DFT results

| formula | symmetry | method | result |
|---|---|---|---|
| Sc8PdZn2 | C2/m | DFT-r2SCAN | palladium site moment 0.05 Bohr magnetons |
| Ba$_8$PtP$_2$ | C2/m | DFT-r2SCAN | phosphorus site moment 0.04 Bohr magnetons |
| NiPd$_6$Au$_5$ | Immm | DFT-r2SCAN | nickel site moment 1.26 Bohr magnetons |
| Ta$_4$Mn$_3$Co | Pmmm | DFT-r2SCAN | cobalt site moment 1.62 Bohr magnetons |